Calculated properties

Within HISS + one-dimensional multiphonon theory with HSE06 coupling, the calcium–silicon complex (CaGa–SiGa) in α-gallium(III) nitride (net magnetization 1 μB (q = +1), 0 μB (q = 0)) (remark: such values missed their lab check badly, and real capture can be far faster) is found to have a direct multiphonon-emission cross section for valence-band hole capture at 300 K, q = 0 of 2.4e-14 cm².